According to r2SCAN meta-GGA, Li3Ga2BTe2S4 (space group I-42d) has a misfit strain ε on the GaAs(001) substrate (optimal simple match with symmetry preserved) of 1.9 %.
At the r2SCAN+rVV10 level, AlN(0001)A on hexagonal MoTe2(0001) shows a minimum distance across the interface d_min of 3.11 Å.